Compound  System  Functional  Number of S lattice sites left unoccupied  Number of W lattice sites left unoccupied  Final count of defect atoms (interstitials + shifted atoms + antisites)  N_repl (same-species replacements)  Final displacement of the primary knock-on atom [Å]
tungsten disulphide  recoiling W atom, 2H form, one trajectory with 32.6 eV transferred to an atom bound to 6 sulfur atoms, supercell of 150 atoms at 0 K on the r2SCAN+rVV10 lattice, initial momentum approx. 3° off [-1010] and 38° off the direction toward a bonded neighbour, its line passing 1.5 Å from the S site 1.9 Å further on  r2SCAN molecular dynamics  0.00  1  1  0.00  4.2